At the transition-state theory on r²SCAN+rVV10 level, the reaction Ta(NtBu)(NMe2)3 → C10H26N4Ta* + H* (by C-H scission; Ta(NtBu)(NMe2)3 = (tert-butylimido)tris(dimethylamido)tantalum) at a full inhibitor layer of aniline (bound by aniline → C6H6N* + ½ H2; 5.4 per nm²), less one molecule per cell, on clean Cu(111) (1.48 nm² surface unit cell, gas-phase pressure of 10 Pa) (remark: not checked against measurements; a product has no bond to the surface, and might desorb; assumes that the H is carried off; with estimated vibrations) shows a log10(net TOF / s⁻¹) at 150 °C, without competing reactions of -17.6, a log10(net TOF / s⁻¹) at 250 °C, without competing reactions of -15.2 and a log10(net TOF / s⁻¹) at 350 °C, without competing reactions of -13.5.